Calculated properties

cubic GeP$_2$ (space group Pa-3)
functional: PBEsol
ΔE$_f$: 0.01 eV/atom

Mg3CdB8 (space group P6/mmm)
functional: PBEsol
ΔE$_f$: 0.03 eV/atom

orthorhombic BaGa$_2$S$_2$Te$_2$ (space group Cccm)
functional: PET-MAD-S 1.6 (machine-learned potential)
ΔE$_f$: -1.17 eV/atom

orthorhombic O$_4$RhScZn (space group Imma)
functional: PBEsol
ΔE$_f$: -1.99 eV/atom

orthorhombic NZr$_2$ (space group Pnnm)
functional: LAK
ΔE$_f$: -1.32 eV/atom

trigonal Cu$_2$HfSc$_2$ (space group P-3m1)
functional: r²SCAN
ΔE$_f$: -0.03 eV/atom

tetragonal BiF$_5$K$_2$O (space group I4mm)
functional: LDA
remark: doubtful: it includes the strain energy of another functional's geometry
ΔE$_f$: -2.29 eV/atom

trigonal AuGa$_3$Sc$_2$ (space group P3m1)
functional: MACE-MPA-0 (machine-learned potential)
ΔE$_f$: -0.66 eV/atom

tetragonal Ir$_2$TaZr$_5$ (space group P-4m2)
functional: LDA
remark: doubtful: it includes the strain energy of another functional's geometry
ΔE$_f$: -0.43 eV/atom

HfTa3Ga2N2 (space group P3m1)
functional: LDA
remark: doubtful: it includes the strain energy of another functional's geometry
ΔE$_f$: -0.94 eV/atom

tetragonal CaInN (space group P4/nmm)
functional: PET-MAD-S 1.6 (machine-learned potential)
ΔE$_f$: -0.70 eV/atom

stannite Ag$_2$CdGeSe$_4$
functional: r²SCAN
ΔE$_f$: -0.37 eV/atom

monoclinic CHgN$_2$ (space group P2$_1$/c)
functional: rVV10
ΔE$_f$: 0.41 eV/atom
experiment: CHgN2 (phase not stated): formation enthalpy 276 kJ/mol (298 K)

tetragonal CuNbRu$_2$W$_2$ (space group P4mm)
functional: BEEF-vdW
ΔE$_f$: 0.12 eV/atom

rhombohedral CuGeSr$_2$ (space group R3m)
functional: LAK
remark: doubtful: it includes the strain energy of another functional's geometry
ΔE$_f$: -0.35 eV/atom

rhombohedral CN$_3$RuTi$_3$ (space group R3m)
functional: PET-MAD-S 1.6 (machine-learned potential)
ΔE$_f$: -1.29 eV/atom